tetragonal Au2Ti (I4/mmm) (+2.4% equibiaxial strain in (100), other strain components zero) was studied in MACE-MPA-0 (machine-learned potential) (remark: without LO-TO splitting), where its ω_max(Γ) equals 179 1/cm.
Within PBEsol, γ-phosphorus(V) nitride (Imm2) (8 GPa) (remark: without LO-TO splitting) is found to have an ω_max(Γ) of 1170 1/cm.
orthorhombic F2SeTh (Pmmn) was studied in HSE06 (remark: without LO-TO splitting), where its ω_max(Γ) equals 399 1/cm.
Within HSE06, Al3Cu2 (I4/mmm) (at 4 GPa) (remark: without LO-TO splitting) is found to have an ω_max(Γ) of 305 1/cm.
Within r2SCAN, A15 trichromium silicide (under biaxial strain of -2.4% in the (110) plane) (remark: without LO-TO splitting) is found to have an ω_max(Γ) of 471 1/cm.
tetragonal Mn3Nb2V (P4/mmm) (in the TaNb2Mn3 lattice) was studied in r2SCAN (remark: without LO-TO splitting), where its ω_max(Γ) equals 322 1/cm.
tetragonal ordered SrS0.2Se0.8 (I4/mmm) (4 GPa) was studied in PBEsol (remark: without LO-TO splitting), where its ω_max(Γ) equals 250 1/cm.
orthorhombic ordered MoSn1.5Si0.5 (Fmm2) was studied in PET-OMat-S (machine-learned potential) (remark: without LO-TO splitting), where its ω_max(Γ) equals 244 1/cm.
Within HSE06, tetragonal FeTa5 (P4/mmm) (+2.4% equibiaxial strain in (100), other strain components zero) (remark: without LO-TO splitting) is found to have an ω_max(Γ) of 193 1/cm.
cubic Nb3Ru (Fm-3m) (15 GPa) was studied in r2SCAN (remark: without LO-TO splitting), where its ω_max(Γ) equals 252 1/cm.
cubic copper(I) tetracyanoborate (CuBC4N4) (P-43m) (uniaxial strain ∥ [001]: -4.5%) was studied in r2SCAN (remark: without LO-TO splitting), where its ω_max(Γ) equals 2316 1/cm.
Y3PdAg2 (P4/mmm) was studied in PET-OMat-S (machine-learned potential) (remark: without LO-TO splitting), where its ω_max(Γ) equals 146 1/cm.
Within r2SCAN, monoclinic strontium monoaluminate (SrAl2O4) (C2) (+1.5% equibiaxial strain in (010), other strain components zero) (remark: without LO-TO splitting) is found to have an ω_max(Γ) of 909 1/cm.
Within MACE-MPA-0 (machine-learned potential), rhombohedral C3Si5 (R3m) (uniaxial strain ∥ [0001]: +2%) (remark: without LO-TO splitting) is found to have an ω_max(Γ) of 659 1/cm.
tetragonal In2Nb2NiPdZn2 (P-4m2) was studied in r2SCAN (remark: without LO-TO splitting), where its ω_max(Γ) equals 226 1/cm.
Within HSE06, tetragonal bismuth oxyselenide (Bi2O2Se) (I4/mmm) (under biaxial strain of +1% in the (100) plane) (remark: without LO-TO splitting) is found to have an ω_max(Γ) of 434 1/cm.
Within SevenNet-0 (machine-learned potential), fluorite-type PtGa2 (Fm-3m) (+1% uniaxial strain along [001]) (remark: without LO-TO splitting) is found to have an ω_max(Γ) of 139 1/cm.
Within PBEsol, SbSO (I4/mmm) (-1% uniaxial strain along [110]) (remark: without LO-TO splitting) is found to have an ω_max(Γ) of 508 1/cm.
monoclinic Cs4H4S3Te (Cm) was studied in r2SCAN (remark: without LO-TO splitting), where its ω_max(Γ) equals 4271 1/cm.
Within HISS, MoZn2Al (P4/mmm) (remark: without LO-TO splitting) is found to have an ω_max(Γ) of 340 1/cm.
rhombohedral B2PSb (R3m) was studied in r2SCAN (remark: without LO-TO splitting), where its ω_max(Γ) equals 768 1/cm.
Within r2SCAN, triclinic Mg6O3SSe2 (P1) (3 GPa) (remark: without LO-TO splitting) is found to have an ω_max(Γ) of 622 1/cm.
trigonal Au2LaMgZn2 (P-3m1) was studied in PBEsol (remark: without LO-TO splitting), where its ω_max(Γ) equals 217 1/cm.
Within MACE-MPA-0 (machine-learned potential), trigonal C4Cr2HfSi (P3m1) (remark: without LO-TO splitting) is found to have an ω_max(Γ) of 604 1/cm.